[r2SCAN+rVV10//rev-vdW-DF2] MoOBr4* → MoBr4* + O* on the Si-terminated (10-11) surface of hexagonal MoSi2 (remark: the same calculation in rev-vdW-DF2 missed its lab check; the surface itself rearranges; only an estimate, as no saddle converged; further bonds break past the saddle): activation barrier relative to the adsorbed reactant = 0.58 eV
[optB88-vdW//rev-vdW-DF2] HN(CH3)2(a) → N(CH3)2(a) + H(a) on the Mo(321) facet (remark: the same calculation in rev-vdW-DF2 missed its lab check): activation barrier relative to the adsorbed reactant = 0.68 eV, TS energy vs. gas-phase reactant = -0.80 eV
[rev-vdW-DF2] surface reaction Hacac(ads) → acac(ads) + H(ads) on Ru(10-11), Hacac: acetylacetone (enol), acac: acetylacetonate (remark: this method missed its lab check): activation barrier relative to the adsorbed reactant = 0.60 eV, TS energy vs. gas-phase reactant = -1.54 eV
[optB88-vdW//rev-vdW-DF2] the reaction CH2* → CH* + H* on Rh(211) (remark: the same calculation in rev-vdW-DF2 missed its lab check): activation barrier relative to the adsorbed reactant = 0.33 eV
[RPBE//rev-vdW-DF2] the reaction IrO2* → IrO* + O* on Ir(211): activation barrier relative to the adsorbed reactant = 0.12 eV
[optB88-vdW//rev-vdW-DF2] the reaction SiBrCH3* → CH3* + SiBr* on Si-terminated C54-TiSi2(111) (remark: the same calculation in rev-vdW-DF2 missed its lab check): activation barrier relative to the adsorbed reactant = 1.36 eV
[RPBE//rev-vdW-DF2] AlCl4* → AlCl3* + Cl* on Al/Ni-terminated NiAl(110): activation barrier relative to the adsorbed reactant = 1.00 eV
[r2SCAN+rVV10//rev-vdW-DF2] bond scission of adsorbed CH2NH2 that gives CH2* and NH2* on the Si-terminated (110) surface of Mo3Si (remark: the same calculation in rev-vdW-DF2 missed its lab check): activation barrier relative to the adsorbed reactant = 1.32 eV
[rev-vdW-DF2] reaction Cu(acac)2* → Cu(CH3C(O)CHC(CH2)O)(acac)* + H* on Al-terminated θ-CuAl2(001) precovered with 2.7 C2H5 per nm², 1.83 nm² cell, acac: acetylacetonate (remark: this method missed its lab check on clean surfaces' barriers; the surface itself rearranges; a bond is so stretched that an adsorbate may be little more than its pieces; it may split as it lands): activation barrier relative to the adsorbed reactant = 0.85 eV